Calculated properties

r²SCAN predicts that La_Si in an amorphous HfO$_2$/amorphous SiO$_2$ stack between TiN(001) electrodes with 1.7 excess O per nm² (9.6 Å from the electrode's outer plane at interface 2 (with the amorphous SiO2) and 1.2 Å from the boundary between the oxides, in the amorphous SiO2, at a site bonded to 4 O, 8.6×10¹³ per cm²) (remark: one site in one model; the defect moves or rebonds away from this site) has a charge state at the electrode's Fermi level of -1 e, a number of Bader electrons that the electrode gains from the defect of -0.43, a Bader charge of the La atom of 2.21 e and a length of the La atom's shortest bond, to O of 2.120 Å. LAK gives N_O in the TiN(001)–m-HfO$_2$(010)–TiN(001) capacitor stack with 7.5 surplus O per nm² (4.5 Å from the electrode's outer plane at interface 1, in the monoclinic HfO2, at a site bonded to 3 Hf, 9.4×10¹³ per cm²) (remark: one site in one model) a charge state at the electrode's Fermi level of -1 e, a number of Bader electrons that the electrode gains from the defect of -0.35 and a Bader charge of the N atom of -1.75 e.